DFT results

Formula & Case & Method & Remark & Result \\
\hline
a-InGaZnO$_{4}$ & In atom (neighbours O at 2.08, 2.10, 2.14, 2.17 and 2.20 Å; nearest metal Ga at 3.04 Å; 5.9 Å from the defect) at an O vacancy holding one H (charge 0; as H on metal; the missing O was bonded to 1 In, 1 Ga and 1 Zn; nearest metals Ga at 1.8 Å, In at 2.0 Å, Zn at 2.5 Å, Zn at 2.8 Å and Ga at 3.6 Å) & r2SCAN & a learned potential made the glass; it may ionize in a larger cell; this form is never the stable one in HSE06 & s-orbital spin population in the atom's PAW sphere 0.004 electrons; on-site p spin magnetisation within the PAW radius 0.001 electrons; spin-up minus spin-down d occupation in the atom's PAW sphere 0.000 electrons \\
gallium zinc oxide (amorphous, 2 Ga per 1 Zn) & Ga atom (neighbours O at 1.76, 1.88 and 1.89 Å; nearest metal Ga at 2.88 Å; 1.39 Å from the defect) with the most spin in its sphere at an O vacancy (charge +1; the missing O was bonded to 2 Ga and 1 Zn; nearest metals Ga at 1.4 Å, Ga at 1.8 Å, Zn at 2.6 Å, Ga at 3.5 Å and Zn at 3.6 Å) & r2SCAN & a learned potential made the glass; this form is never the stable one in HSE06 & s-orbital spin population in the atom's PAW sphere 0.051 electrons; on-site p spin magnetisation within the PAW radius 0.079 electrons; spin-up minus spin-down d occupation in the atom's PAW sphere 0.014 electrons \\
amorphous oxide with a metal composition of In:Ga:Zn = 2:1:1 & O atom (neighbours Ga at 1.98 Å (which has 3 O), In at 2.17 Å (5 O), Zn at 2.17 Å (3 O), In at 2.21 Å (6 O); 2.8 Å from the defect) at an O vacancy holding one H (charge 0; as H on metal; the missing O was bonded to 3 In and 1 Zn; nearest metals Ga at 1.7 Å, In at 1.8 Å, In at 2.3 Å, Zn at 2.9 Å and In at 3.6 Å) & r2SCAN & a learned potential made the glass; this form is never the stable one in HSE06 & s-orbital spin population in the atom's PAW sphere 0.008 electrons; on-site p spin magnetisation within the PAW radius 0.057 electrons \\
amorphous Ga2O3 & O atom (neighbours Ga at 1.88 Å (which has 5 O), Ga at 1.90 Å (5 O), Ga at 1.95 Å (5 O); H at 2.21 Å; 2.21 Å from the defect) at interstitial H (charge 0; as H on metal; nearest metals Ga at 1.8 Å, Ga at 2.5 Å, Ga at 2.5 Å, Ga at 2.8 Å and Ga at 3.0 Å) & HSE06 on r²SCAN geometries & a learned potential made the glass; this form is never the stable one in HSE06 & s-orbital spin population in the atom's PAW sphere 0.005 electrons; on-site p spin magnetisation within the PAW radius 0.051 electrons \\
amorphous oxide with a metal composition of In:Ga:Zn = 1:1:2 & In atom (neighbours O at 2.10, 2.10, 2.27 and 2.32 Å; nearest metal Zn at 2.84 Å; 1.92 Å from the defect) with the most spin in its sphere at an O vacancy (charge +1; the missing O was bonded to 1 In and 3 Zn; nearest metals Zn at 1.9 Å, In at 1.9 Å, Zn at 2.3 Å, Zn at 2.5 Å and Zn at 3.5 Å) & HSE06 on r²SCAN geometries & a learned potential made the glass; this form is never the stable one in HSE06 & s-orbital spin population in the atom's PAW sphere 0.129 electrons; on-site p spin magnetisation within the PAW radius 0.077 electrons; spin-up minus spin-down d occupation in the atom's PAW sphere 0.010 electrons \\
gallium zinc oxide (amorphous, 1 Ga per 1 Zn) & Ga atom (neighbours O at 1.85, 1.85 and 1.85 Å; nearest metal Ga at 2.80 Å; 1.7 Å from the defect) with the most spin in its sphere at an O vacancy (charge +1; the missing O was bonded to 2 Ga and 2 Zn; nearest metals Ga at 1.7 Å, Zn at 2.0 Å, Ga at 2.5 Å, Zn at 2.7 Å and Zn at 2.9 Å) & LAK on r²SCAN geometries & a learned potential made the glass; this form is never the stable one in HSE06 & s-orbital spin population in the atom's PAW sphere 0.099 electrons; on-site p spin magnetisation within the PAW radius 0.104 electrons; spin-up minus spin-down d occupation in the atom's PAW sphere 0.004 electrons \\
gallium zinc oxide (amorphous, 1 Ga per 2 Zn) & Zn atom (neighbours O at 1.94, 1.95 and 2.01 Å; nearest metal Zn at 2.90 Å; 3.78 Å from the defect) at an O vacancy holding one H (charge 0; as H on metal; the missing O was bonded to 1 Ga and 3 Zn; nearest metals Zn at 1.7 Å, Zn at 1.9 Å, Zn at 2.3 Å, Ga at 2.7 Å and Zn at 3.3 Å) & r2SCAN & a learned potential made the glass; this form is never the stable one in HSE06 & s-orbital spin population in the atom's PAW sphere 0.027 electrons; on-site p spin magnetisation within the PAW radius 0.027 electrons; spin-up minus spin-down d occupation in the atom's PAW sphere 0.007 electrons \\
amorphous In-Ga oxide (In:Ga = 1:5) & Ga atom (neighbours O at 1.86, 1.86, 1.89 and 1.89 Å; H at 2.07 Å; nearest metal In at 2.98 Å; 2.07 Å from the defect) at interstitial H (charge 0; as H on metal; nearest metals Ga at 2.1 Å, Ga at 2.1 Å, Ga at 2.6 Å, Ga at 3.0 Å and Ga at 3.1 Å) & LAK on r²SCAN geometries & a learned potential made the glass; this form is never the stable one in HSE06 & s-orbital spin population in the atom's PAW sphere -0.007 electrons; on-site p spin magnetisation within the PAW radius -0.005 electrons; spin-up minus spin-down d occupation in the atom's PAW sphere 0.011 electrons \\
amorphous In-Ga-Zn oxide (In:Ga:Zn = 1:4:1) & Ga atom (neighbours O at 1.89, 1.93, 1.98 and 2.18 Å; nearest metal Ga at 2.68 Å; 5.16 Å from the defect) with the most spin in its sphere at an O vacancy holding one H (charge 0; as H on metal; the missing O was bonded to 2 Ga; nearest metals Ga at 1.8 Å, Ga at 2.5 Å, Zn at 2.7 Å, Ga at 2.8 Å and Zn at 3.0 Å) & r2SCAN & a learned potential made the glass; this form is never the stable one in HSE06 & s-orbital spin population in the atom's PAW sphere 0.137 electrons; on-site p spin magnetisation within the PAW radius 0.094 electrons; spin-up minus spin-down d occupation in the atom's PAW sphere 0.005 electrons \\
amorphous oxide with a metal composition of In:Ga:Zn = 10:1:1 & O atom (neighbours Ga at 1.91 Å (which has 4 O), In at 2.12 Å (5 O), In at 2.19 Å (5 O); H at 2.20 Å; 2.2 Å from the defect) at interstitial H (charge 0; as H on metal; nearest metals Zn at 1.7 Å, In at 2.2 Å, In at 2.8 Å, In at 3.0 Å and Ga at 3.2 Å) & LAK on r²SCAN geometries & a learned potential made the glass; the structure isn't a minimum in HSE06; this form is never the stable one in HSE06 & s-orbital spin population in the atom's PAW sphere 0.007 electrons; on-site p spin magnetisation within the PAW radius 0.137 electrons \\
amorphous oxide with a metal composition of In:Ga:Zn = 2:3:1 & Zn atom (neighbours O at 1.94, 1.97, 1.97 and 2.03 Å; nearest metal Zn at 2.74 Å; 4.12 Å from the defect) at an O vacancy (charge +1; the missing O was bonded to 1 In and 2 Ga; nearest metals Ga at 1.8 Å, In at 2.3 Å, Ga at 2.6 Å, Ga at 3.4 Å and Ga at 3.8 Å) & HSE06 on r²SCAN geometries & a learned potential made the glass; this form is never the stable one in HSE06 & s-orbital spin population in the atom's PAW sphere 0.006 electrons; on-site p spin magnetisation within the PAW radius 0.004 electrons; spin-up minus spin-down d occupation in the atom's PAW sphere 0.000 electrons \\
amorphous oxide with a metal composition of In:Ga:Zn = 1:2:1 & Ga atom (neighbours O at 1.84, 1.86, 1.90, 1.97 and 2.24 Å; nearest metal Zn at 2.95 Å; 4.84 Å from the defect) at an O vacancy (charge +1; the missing O was bonded to 2 Ga and 1 Zn; nearest metals Ga at 1.7 Å, Zn at 2.0 Å, Ga at 2.6 Å, Zn at 3.4 Å and Ga at 3.5 Å) & LAK on r²SCAN geometries & a learned potential made the glass; this form is never the stable one in HSE06 & s-orbital spin population in the atom's PAW sphere 0.005 electrons; on-site p spin magnetisation within the PAW radius 0.004 electrons; spin-up minus spin-down d occupation in the atom's PAW sphere 0.001 electrons \\
amorphous In-Zn oxide (In:Zn = 1:2) & Zn atom (neighbours O at 1.93, 1.97 and 1.99 Å; nearest metal Zn at 2.85 Å; 1.74 Å from the defect) with the most spin in its sphere at an O vacancy (charge +1; the missing O was bonded to 2 In and 1 Zn; nearest metals Zn at 1.7 Å, In at 2.1 Å, In at 2.1 Å, Zn at 2.9 Å and Zn at 3.2 Å) & r2SCAN & a learned potential made the glass; this form is never the stable one in HSE06 & s-orbital spin population in the atom's PAW sphere 0.035 electrons; on-site p spin magnetisation within the PAW radius 0.040 electrons; spin-up minus spin-down d occupation in the atom's PAW sphere 0.004 electrons \\
amorphous In-Ga-Zn oxide (In:Ga:Zn = 3:1:1) & O atom (neighbours Zn at 1.93 Å (which has 4 O), In at 2.04 Å (4 O), In at 2.21 Å (5 O), In at 2.30 Å (5 O); 2.46 Å from the defect) at an O vacancy (charge +1; the missing O was bonded to 2 In and 1 Ga; nearest metals In at 1.7 Å, Ga at 2.0 Å, In at 2.3 Å, In at 3.0 Å and In at 3.4 Å) & HSE06 on r²SCAN geometries & a learned potential made the glass; it may ionize in a larger cell; this form is never the stable one in HSE06 & s-orbital spin population in the atom's PAW sphere 0.010 electrons; on-site p spin magnetisation within the PAW radius 0.093 electrons \\
amorphous oxide with a metal composition of In:Ga:Zn = 1:1:4 & In atom (neighbours O at 2.09, 2.10, 2.11, 2.16 and 2.22 Å; nearest metal Zn at 2.98 Å; 4.83 Å from the defect) at an O vacancy (charge +1; the missing O was bonded to 1 Ga and 2 Zn; nearest metals Ga at 1.8 Å, Zn at 2.0 Å, Zn at 2.3 Å, Zn at 3.1 Å and Zn at 3.1 Å) & r2SCAN & a learned potential made the glass; this form is never the stable one in HSE06 & s-orbital spin population in the atom's PAW sphere 0.004 electrons; on-site p spin magnetisation within the PAW radius 0.002 electrons; spin-up minus spin-down d occupation in the atom's PAW sphere 0.001 electrons \\
amorphous oxide with a metal composition of In:Ga:Zn = 1:3:2 & O atom (neighbours Ga at 1.89 Å (which has 5 O), In at 2.09 Å (5 O), In at 2.16 Å (4 O); 2.68 Å from the defect) at an O vacancy (charge +1; the missing O was bonded to 1 In and 2 Ga; nearest metals In at 2.1 Å, Ga at 2.1 Å, Ga at 2.8 Å, Ga at 3.2 Å and Ga at 3.3 Å) & HSE06 on r²SCAN geometries & a learned potential made the glass; it may ionize in a larger cell; this form is never the stable one in HSE06 & s-orbital spin population in the atom's PAW sphere 0.013 electrons; on-site p spin magnetisation within the PAW radius 0.041 electrons \\
indium gallium oxide (amorphous, 1 In per 2 Ga) & In atom (neighbours O at 2.10, 2.11, 2.12, 2.14 and 2.15 Å; nearest metal Ga at 2.93 Å; 4.26 Å from the defect) at an O vacancy holding two H (charge +1; as two H on metals; the missing O was bonded to 1 In and 2 Ga; nearest metals Ga at 1.8 Å, In at 2.4 Å, In at 3.1 Å, Ga at 3.3 Å and Ga at 3.4 Å) & LAK on r²SCAN geometries & a learned potential made the glass; this form is never the stable one in HSE06 & s-orbital spin population in the atom's PAW sphere 0.001 electrons; on-site p spin magnetisation within the PAW radius 0.001 electrons; spin-up minus spin-down d occupation in the atom's PAW sphere 0.001 electrons \\
amorphous oxide with a metal composition of In:Ga:Zn = 3:2:1 & O atom (neighbours Ga at 1.87 Å (which has 3 O), Ga at 1.87 Å (4 O), Zn at 1.93 Å (4 O); 3.17 Å from the defect) at an O vacancy (charge +1; the missing O was bonded to 1 In, 1 Ga and 1 Zn; nearest metals Ga at 1.9 Å, Zn at 2.5 Å, In at 2.6 Å, In at 3.1 Å and Ga at 3.4 Å) & HSE06 on r²SCAN geometries & a learned potential made the glass; it may ionize in a larger cell; this form is never the stable one in HSE06 & s-orbital spin population in the atom's PAW sphere 0.007 electrons; on-site p spin magnetisation within the PAW radius 0.041 electrons \\
amorphous oxide with a metal composition of In:Ga:Zn = 5:1:6 & O atom (neighbours Zn at 1.99 Å (which has 4 O), In at 2.22 Å (6 O), In at 2.22 Å (3 O), In at 2.27 Å (5 O); 3.18 Å from the defect) at an O vacancy (charge +1; the missing O was bonded to 1 In and 3 Zn; nearest metals In at 2.0 Å, Zn at 2.4 Å, Zn at 2.5 Å, Zn at 2.7 Å and Zn at 3.7 Å) & HSE06 on r²SCAN geometries & a learned potential made the glass; this form is never the stable one in HSE06 & s-orbital spin population in the atom's PAW sphere 0.005 electrons; on-site p spin magnetisation within the PAW radius 0.052 electrons \\
amorphous In-Ga-Zn oxide (In:Ga:Zn = 2:1:2) & O atom (neighbours Ga at 1.83 Å (which has 5 O), Zn at 1.88 Å (4 O), In at 2.12 Å (6 O); 2.44 Å from the defect) at interstitial H (charge 0; as H on metal; nearest metals Zn at 1.7 Å, Zn at 2.0 Å, In at 3.1 Å, Ga at 3.1 Å and Zn at 3.3 Å) & HSE06 on r²SCAN geometries & a learned potential made the glass; the structure isn't a minimum in HSE06; this form is never the stable one in HSE06 & s-orbital spin population in the atom's PAW sphere 0.006 electrons; on-site p spin magnetisation within the PAW radius 0.152 electrons \\
amorphous In-Ga-Zn oxide (In:Ga:Zn = 3:1:2) & Zn atom (neighbours O at 1.97, 1.99, 2.00 and 2.25 Å; H at 1.75 Å; nearest metal Zn at 2.89 Å; 1.75 Å from the defect) at interstitial H (charge 0; as H on metal; nearest metals Zn at 1.7 Å, Zn at 1.9 Å, In at 2.7 Å, Ga at 3.1 Å and In at 3.3 Å) & LAK on r²SCAN geometries & a learned potential made the glass; the structure isn't a minimum in HSE06; this form is never the stable one in HSE06 & s-orbital spin population in the atom's PAW sphere -0.004 electrons; on-site p spin magnetisation within the PAW radius 0.006 electrons; spin-up minus spin-down d occupation in the atom's PAW sphere 0.056 electrons \\
amorphous Ga-Zn oxide (Ga:Zn = 5:1) & O atom (neighbours Ga at 1.84 Å (which has 4 O), Ga at 1.87 Å (2 O), Ga at 1.89 Å (4 O); 2.82 Å from the defect) at an O vacancy holding one H (charge 0; as H on metal; the missing O was bonded to 3 Ga; nearest metals Ga at 1.6 Å, Ga at 1.8 Å, Ga at 2.3 Å, Ga at 3.4 Å and Ga at 3.5 Å) & r2SCAN & a learned potential made the glass; this form is never the stable one in HSE06 & s-orbital spin population in the atom's PAW sphere 0.005 electrons; on-site p spin magnetisation within the PAW radius 0.030 electrons \\
indium zinc oxide (amorphous, 5 In per 1 Zn) & In atom (neighbours O at 2.13, 2.14, 2.17, 2.22, 2.26 and 2.27 Å; nearest metal In at 3.14 Å; 3.04 Å from the defect) at interstitial H (charge 0; as H on metal; nearest metals Zn at 1.9 Å, Zn at 2.8 Å, Zn at 3.0 Å, In at 3.0 Å and In at 3.1 Å) & r2SCAN & a learned potential made the glass; this form is never the stable one in HSE06 & s-orbital spin population in the atom's PAW sphere -0.002 electrons; on-site p spin magnetisation within the PAW radius -0.001 electrons; spin-up minus spin-down d occupation in the atom's PAW sphere 0.000 electrons \\
amorphous In-Zn oxide (In:Zn = 1:1) & In atom (neighbours O at 2.21, 2.27, 2.27, 2.29, 2.30, 2.33 and 2.34 Å; nearest metal Zn at 2.93 Å; 4.65 Å from the defect) at an O vacancy (charge +1; the missing O was bonded to 1 In and 3 Zn; nearest metals In at 1.7 Å, Zn at 2.2 Å, Zn at 2.4 Å, Zn at 2.9 Å and Zn at 3.3 Å) & HSE06 on r²SCAN geometries & a learned potential made the glass; it may ionize in a larger cell; this form is never the stable one in HSE06 & s-orbital spin population in the atom's PAW sphere 0.002 electrons; on-site p spin magnetisation within the PAW radius 0.000 electrons; spin-up minus spin-down d occupation in the atom's PAW sphere 0.000 electrons \\
amorphous In-Ga-Zn oxide (In:Ga:Zn = 2:1:3) & H atom (neighbours Zn at 1.69 Å (which has 3 O), In at 2.10 Å (4 O); nearest O at 2.75 and 2.83 Å) at an O vacancy holding one H (charge 0; as H on metal; the missing O was bonded to 2 In, 1 Ga and 1 Zn; nearest metals Zn at 2.1 Å, In at 2.2 Å, In at 2.2 Å, Ga at 2.2 Å and Zn at 3.4 Å) & LAK on r²SCAN geometries & a learned potential made the glass; this form is never the stable one in HSE06 & s-orbital spin population in the atom's PAW sphere 0.031 electrons \\
gallium zinc oxide (amorphous, 1 Ga per 5 Zn) & Zn atom (neighbours O at 1.90, 1.96 and 2.06 Å; nearest metal Zn at 2.65 Å; 1.83 Å from the defect) with the most spin in its sphere at an O vacancy (charge +1; the missing O was bonded to 4 Zn; nearest metals Zn at 1.8 Å, Zn at 1.9 Å, Zn at 2.0 Å, Zn at 2.4 Å and Zn at 3.1 Å) & HSE06 on r²SCAN geometries & a learned potential made the glass; this form is never the stable one in HSE06 & s-orbital spin population in the atom's PAW sphere 0.067 electrons; on-site p spin magnetisation within the PAW radius 0.061 electrons; spin-up minus spin-down d occupation in the atom's PAW sphere 0.010 electrons \\